Simulation summary

We ran BEEF-vdW on rev-vdW-DF2 geometries on an ordered monolayer of the phosphonic acid C11H25O3P (R-PO(OH)2 → RPO3H* + ½ H2, R = undecyl) on pristine (111) facet of Au (remark: not checked against measurements; without the herringbone reconstruction; a small difference, which magnifies errors) and found that its reaction energy per added molecule (on going from 3.43 to 3.92 per nm², negative if favourable) is -0.4 eV and its reaction energy per added molecule (on going from 3.92 to 4.58 per nm², negative if favourable) is -0.5 eV.
When the Cr_In defect in c-In2O3 (indium site of point symmetry C2, charge-neutral, total spin moment 3 μB per defect) is calculated with PBEsol (partly with r²SCAN force constants) + T-matrix and Boltzmann transport (remark: the same calculation in r2SCAN missed its lab check; leaves out scattering by the defect's spin or reorientation; sensitive to a small gap between the defect's levels), the threshold defect concentration (lowering the lattice thermal conductivity at 300 K by 10%) is 2.5e+20 cm⁻³.
When Si–N bond scission by N(CH3)4⁺/OH⁻ in water for the SiH(OH)2-NHSiH3 cluster model of silicon nitride (3 additional explicit water molecules, 1 M preassociated etchant, associative pathway) is calculated with PBE0-D3(BJ)/SMD//B3LYP-D4 (remark: this method missed its lab check; ωB97M-V's Si-N barriers are far below those from measured etch rates), the Gibbs energy barrier at 25 °C (largest rise from the reactants or any minimum reached first) is 58.8 kJ/mol and the log10 of the Eyring rate per bond in s⁻¹ (25 °C, 1 mol/L of preassociated etchant) is 2.5.
We ran PBEsol on the band of the Co-C stretch of C bonded to Co, O and three Rh (mixed with the skeletal bend at Rh bonded to C, O and 9 Rh; the lower in wavenumber of 2 such; one mode per cell) at the reacting site after the step CoCp(CO)2 → Co(C5H5)(CO)* + CO* on pristine Rh(111) slab (cell covering 1.0 square nanometres) (remark: not checked against measurements; the product may have lower forms) and found that its infrared intensity (per cell, field normal to the surface) is 2.0 km/mol.
When an O atom (in CHO2; bonded to C; accepting an H bond from N) of the adsorbed product of the step NH2* + HCOOH → O2CH* + NH3 on (10-10)-oriented β-Si3N4 with surface concentrations of 4.5 × 10¹⁴ NH2/cm² and 4.5 × 10¹⁴ NH/cm² (at a coverage of 0.76/nm²) is calculated with r²SCAN on r²SCAN+rVV10 geometries (remark: the product may have lower forms; less sure, as electrons probably drifted into a level that the hole pulls down), the Bader charge of O (with the core hole, counting its charge) is -0.68 e and the adsorbate's gain of Bader electrons with the core hole (which overstates the charge transfer) is 0.24.
We ran one-shot HSE06 on r²SCAN+rVV10 orbitals and geometries on an unsupported 6-cation-layer ZrO2 (-111) slab cleaved from the monoclinic P21/c phase (with 2 H2O taken up on each face, doped with 1 Si for Zr per 44 Å² cell, dopants in the second cation layer) (remark: not checked against measurements; sensitive to the arrangement of H; the k-mesh can miss a band edge) and found that its ionisation energy (face near the dopants) is 6.79 eV, its ionisation energy (far face) is 7.37 eV, its electron affinity (face near the dopants) is 1.45 eV, its electron affinity (far face) is 2.03 eV and its calculated band gap (counting any surface states) is 5.35 eV.
We ran HSE06 on the Au_Hf defect in HfO4Zr (Pc, no. 7) (polar orthorhombic phase, Hf and Zr in alternate (001) planes, charge 0, spin 1/2, about C1 symmetry, nucleus: Au with 5 O at 2.00 to 2.20 Å, part of the defect, 2.2 Å from the atom with the most spin) (remark: transition-metal guests' couplings missed their lab check; the orbital term is left out, and may be large) and found that its principal ¹⁹⁷Au hyperfine value (smallest in size) is 4.15 MHz, its principal ¹⁹⁷Au hyperfine value (middle in size) is -6.77 MHz, its principal ¹⁹⁷Au hyperfine value (largest in size) is 46.3 MHz and its core-polarization part of the isotropic ¹⁹⁷Au hyperfine coupling is -54.6 MHz.
When Y diffusion via vacancies in RuSi (Pm-3m, no. 221) (replacing ruthenium, with a ruthenium-site vacancy as its partner) is calculated with r2SCAN (remark: not checked against measurements; an upper bound; activation energies built on it missed their lab check), the migration barrier (in all three dimensions) is 3.27 eV and the top of the highest hop in which the guest moves (above the lowest guest-vacancy pair) is 2.02 eV.
When the etch step (*Si)(*SiH)2SiI + I(g) → (*SiH)2SiI2 + *Si• (I• breaking the Si-Si back bond) on Si(110), with one H on each top Si atom (1.25 nm² cell) is calculated with r²SCAN+rVV10, the length of the new Si-I bond in the product is 2.49 Å.
When the (Sc_Si–F_i) defect complex in 4H-CSi (P6_3mc, no. 186) (4H polytype, charge +1, spin 1/2, on the quasi-cubic site of Si, about Cs symmetry, nucleus: C with 3 Si at 1.86 to 1.88 Å and 1 Sc at 2.17 Å, with the most spin) is calculated with r²SCAN on HSE06 geometries, the net spin on the atom (in its Voronoi cell) is 0.557 electrons.
We ran rev-vdW-DF2//r²SCAN+rVV10 on the reaction 1/2 Cl2(g) → Cl(surface) on initially bare Ru(10-10), after adsorbing 17.4 Cl per nm² (0.92 nm² cell) (remark: r2SCAN+rVV10 missed its lab check; a rebuilt layer, which a real surface needn't reach; its electronic state is in doubt; r2SCAN+rVV10's magnetism here may be an artefact) and found that its mean reaction energy (from zero up to this coverage) is -1.37 eV and its mean reaction energy (from 13.1 per nm² up to this coverage) is -0.38 eV.
When the (Li_Ga–P_N) defect complex in GaN (minimum-energy configuration at every charge state) is calculated with HSE06 (remark: not checked against measurements), the lowest principal value of the elastic dipole (positive if it expands the crystal) (charge -2, Fermi level at the valence band top) is 16.2 eV, the middle principal value of the elastic dipole (positive if it expands the crystal) (charge -2, Fermi level at the valence band top) is 16.2 eV and the highest principal value of the elastic dipole (positive if it expands the crystal) (charge -2, Fermi level at the valence band top) is 18.7 eV.
We ran binary-encounter-Bethe (BEB) theory on G0W0 levels//ωB97X-D3(BJ) on gaseous BH2(NCO) (name: (isocyanato)borane) (remark: not checked against measurements) and found that its total electron-impact ionization cross section at 12 eV is 0.0572 Å², its total electron-impact ionization cross section at 15 eV is 0.517 Å², its total electron-impact ionization cross section at 20 eV is 1.87 Å², its total electron-impact ionization cross section at 30 eV is 4.19 Å², its total electron-impact ionization cross section at 50 eV is 6.34 Å² and its total electron-impact ionization cross section at 70 eV is 6.96 Å².
We ran r²SCAN+rVV10 on HNMe2 adsorbed on fluorinated hexagonal La2O3(0001), with 15.0 F per nm² (adsorbed as the whole molecule, 0.83 per square nanometre) (remark: not checked against measurements; one of several forms of this termination; the surface is metastable, as it has a lower form) and found that its adsorption energy (negative if bound) is -1.15 eV.
We ran r2SCAN on a Zn atom (bonded to 4 O; 3.42 Å from the defect) at an O vacancy (charge +2; the missing O was bonded to 2 Ga and 1 Zn; nearest metals Ga at 2.1 Å, Zn at 2.6 Å, Zn at 3.0 Å, Ga at 3.3 Å and Zn at 3.4 Å) in a-GaZnO (Ga:Zn = 1:5) (remark: such values missed their lab check; a learned potential made the glass; the sign means little, as η is near 1) and found that its quadrupole coupling C_Q of ⁶⁷Zn is -10.2 MHz and its field-gradient asymmetry η is 0.94.
We ran r²SCAN molecular dynamics on one impact of a neutral 50 eV Ar atom on reconstructed amorphous Al2O3 with F (0 K slab, normal-incidence trajectory whose line lies 0.41 Å from Al 1.6 Å under the top and 1.94 Å from O 0.8 Å under the top) (remark: one trajectory, not a mean; a learned potential made the glass) and found that its greatest recoil energy of any of the slab's F atoms is 4.28 eV.
We ran r²SCAN+rVV10 on the reaction O-Sb(NMe2)2* + H2O → O-Sb(NMe2)(OH)* + HNMe2 (co-reactant's ligand exchange; following O-H* + Sb(NMe2)3 → O-Sb(NMe2)2* + HNMe2; the grafted Sb is bonded to one O of the surface) on alpha-cristobalite SiO2 (101) surface, single silanol coverage 4.9 /nm² (cell cross-section 1.63 nm² parallel to the surface) (remark: this method missed its lab check on barriers; a higher saddle may lie on the way; the saddle covers only a later part of the step) and found that its activation barrier (from the adsorbed state) is 0.33 eV and its transition-state energy (relative to the separated reactants) is -0.38 eV.
When SiHCl2 adsorbed at Co/Si-terminated CoSi(100) with 0.6 nm⁻² of pre-adsorbed iPr-dad (1.56 nm² cell, iPr-dad: 1,4-diisopropyl-1,4-diazabutadiene) is calculated with rev-vdW-DF2 (remark: this method missed its lab check on clean surfaces; the clean surface's cell may differ in width), the change in adsorption energy from the clean surface (positive if weaker) is -0.14 eV.
We ran r²SCAN with HSE06 band edges on a vanadium-on-Pb substitution in O6Pb2TiZr (R3m, no. 160) (substitutional site 3a, coordination number 9 with O ligands, mean bond length at the site 2.77 Å) (remark: less sure for a partly filled d or f shell; the host's gap is unsure; this method missed its lab check) and found that its transition level above valence band (+3/+1) is 1.98 eV, its transition level below conduction band (+3/+1) is 1.90 eV, its transition level above valence band (+1/0) is 2.48 eV and its transition level below conduction band (+1/0) is 1.40 eV.
When the reaction P-O + HBr → P-Br + H-O of one molecule with one P-O bond in BPSG with an atomic ratio B:P:Si = 3:2:14 (modeled as Si28B6P4O75) (local geometry of one 1.56 Å bond selected for an energetically low transition state: target P linked to 4 O, outgoing O to 1 B and 1 P at 110° relative to the reacting bond) is calculated with PBE0-D3(BJ) on r²SCAN+rVV10 geometries (remark: the glass is a bond-switching model; the highest of 3 saddles; a higher saddle may lie on the way), the calculated gap of the cell at Γ (at the transition state) is 6.66 eV.
When Rh interstitial migration in NiSi (Pnma, no. 62) (lattice parameters b < a < c) is calculated with PBEsol on r²SCAN geometries (remark: not checked against measurements), the migration barrier (along [010]) is 2.76 eV, the migration barrier (within the (001) plane) is 3.26 eV, the upper bound on the migration barrier (in all three dimensions) is 3.26 eV, the solution energy at the highest saddle (against bulk Rh) is 2.98 eV, the energy of the true interstitial above the lowest form, where it takes a host atom's site is 1.71 eV and the migration barrier as a true interstitial, never resting on a host atom's site is 1.51 eV.
We ran RPBE on AlLuSi (Cmcm, no. 63) (remark: not checked against measurements) and found that its product ρλ of resistivity and mean free path (constant mean free path, along a) is 12.6 ×10⁻¹⁶ Ω m², its product ρλ of resistivity and mean free path (constant mean free path, along b) is 29.7 ×10⁻¹⁶ Ω m², its product ρλ of resistivity and mean free path (constant mean free path, along c) is 21.3 ×10⁻¹⁶ Ω m² and its product ρλ of resistivity and mean free path (constant mean free path, averaged over directions) is 18.7 ×10⁻¹⁶ Ω m².
When the (Ga_As–Te_As) defect complex in AsGa (charge 0, spin 1/2, about Cs symmetry, nucleus: As with 4 Ga at 2.45 to 2.46 Å, 4.1 Å from the atom with the most spin, mean of 2 alike) is calculated with DD-PBE0 on HSE06 geometries, the quadrupole coupling eQVzz/h of ⁷⁵As is 11.0 MHz and the net spin on the atom (in its Voronoi cell) is 0.037 electrons.
We ran rev-vdW-DF2 on the dissociation of adsorbed SiH2I2 into adsorbed SiHI2 and adsorbed H on the Si-terminated (011) surface of PtSi (b < a < c setting) precovered with 17.7 Pt per nm² (1.58 nm² of surface per periodic cell) (remark: this method missed its lab check on clean surfaces' barriers; a pose with a barely broken bond is lower; an adsorbed state may be short-lived; the saddle is mainly another motion than the bond's breaking) and found that its reverse activation barrier from the separately adsorbed products is 1.20 eV.
When an O atom (bonded to 2 In and 2 Ga; 2.84 Å from the defect) at an O vacancy holding one H (charge -1; as H on metal; the missing O was bonded to 3 In and 1 Ga; nearest metals In at 1.9 Å, Ga at 2.1 Å, In at 2.1 Å, In at 2.6 Å and In at 3.3 Å) in a-InGaO (In:Ga = 2:1) is calculated with HSE06 on r²SCAN geometries (remark: such values missed their lab check; a learned potential made the glass; the structure isn't a minimum in HSE06; it may ionize in a larger cell; metals trap two of the electrons, and in HSE06 such forms are almost never as stable as charge +1), the quadrupole coupling C_Q of ¹⁷O is 2.38 MHz.
We ran RPBE//r²SCAN+rVV10 on the reaction Y* + 2 Zn(CH3)2(g) → [2 Zn in Y's place, with 1 CH3 adsorbed]* + Y(CH3)3(g) at a top Y atom (originally bonded to 5 O) on clean bixbyite Y2O3(111) (simulation cell with a 1.94 nm² cross-section parallel to the surface) (remark: not checked against measurements) and found that its reaction energy of the conversion is 5.22 eV.
We ran PBEsol on HSE06 geometries on the (Ga_Sn–Sb_Sn) defect complex in rutile O2Sn (P4_2/mnm, no. 136) (charge +1, spin 1/2, about Cs symmetry, nucleus: Sn with 6 O at 2.05 to 2.09 Å, 4.72 Å from the atom with the most spin, mean of 2 alike) and found that its net spin on the atom (in its Voronoi cell) is -0.001 electrons.
When a substrate-free film of 7 cation layers cut parallel to (0001) from a wurtzite-type AlN crystal (P63mc) (2×2 supercell, 3 OH⁻ added on the face P points toward and 3 H⁺ on the opposite face, 1 substitutional Y_Al per 33 Å² in the outermost cation layer of that opposite face) is calculated with r²SCAN on r²SCAN+rVV10 geometries (remark: not checked against measurements; includes a lasting rearrangement of the host), the solution energy (taking up rock-salt YN and giving off wurtzite AlN) is 2.545 eV per Y.
We ran r²SCAN-D4/SMD//B3LYP-D4 on HBr-induced splitting of WO2(OH)-OWO2OH (WO3 model cluster) at its W–O bond under aqueous conditions (explicit solvation by 3 extra waters, 1 molar etchant in preassociated form, bond from metal to entering group formed first) (remark: this method missed its lab check; the metal has fewer neighbors than in many solids, so may react far more easily than its film; the metal may hold too few waters; ωB97M-V's barriers on metals are below measured ones; forms with a further bridge, which can be much lower, were left out) and found that its Gibbs energy barrier at 25 °C (largest rise from the reactants or any minimum reached first) is 49.7 kJ/mol and its log10 of the Eyring rate per bond in s⁻¹ (25 °C, 1 mol/L of preassociated etchant) is 4.1.
We ran r²SCAN+rVV10 on the reaction Hf-N + H2 → Hf-H + H-N of one molecule with one Hf-N bond in amorphous Hf2Si2O5N2 (at one 2.01 Å bond picked for a low transition state, with the attacked Hf bonded to 3 O and 2 N, and the leaving N to 4 Hf at angles of 96°, 103° and 151° to the bond) (remark: a learned potential made the glass) and found that its zero-point correction to the energy of the molecule beside the bond before it reacts (relative to the free gas and the empty glass) is 0.14 eV.
We ran HSE06 on r²SCAN geometries on an O atom (bonded to 1 Ga and 3 Zn; 3.74 Å from the defect) at an O vacancy (charge +2; the missing O was bonded to 4 Zn; nearest metals Zn at 1.9 Å, Zn at 2.1 Å, Zn at 2.4 Å, Zn at 3.0 Å and Zn at 3.3 Å) in amorphous Ga-Zn oxide (Ga:Zn = 1:2) (remark: such values missed their lab check; a learned potential made the glass) and found that its quadrupole coupling C_Q of ¹⁷O is 3.45 MHz.
We ran HSE06 on r²SCAN geometries on a Zn atom (bonded to 4 O; to 5 O without the defect; 2.18 Å from the defect) at an O vacancy with two H 3.6 and 3.9 Å away (charge +2; as one H on metal and a hydroxyl; the missing O was bonded to 1 In and 3 Zn; the metals nearest to the vacant site are Zn at 1.7 Å, Zn at 2.2 Å, Zn at 2.2 Å, In at 2.5 Å and Zn at 3.0 Å) in amorphous phase of In-Ga-Zn-O with 2:1:3 cation stoichiometry (remark: such values missed their lab check; a learned potential made the glass) and found that its quadrupole coupling C_Q of ⁶⁷Zn is -18.9 MHz.